CaAl2SiO6 (space group P21/c) | DD-r²SCANH | computed band gap: 8.8 eV